Simulation summary

According to r²SCAN+rVV10, Rb2DyErSe4 (P2/m) has an energy offset between the first and second valence bands of 0.00 eV.